{"compound": "tetragonal Si3Sn", "space_group": "P-4m2", "system": "+1.6% biaxial strain in the (001) plane", "method": "PBE", "total energy per atom referenced to zero strain [meV atom⁻¹]": 4.552, "average in-plane normal stress (+ tensile, − compressive) [GPa]": 1.925}
{"compound": "tetragonal PtGeO2", "space_group": "P4mm", "method": "r2SCAN+rVV10", "mean atomic volume [A^3/atom]": 13.8}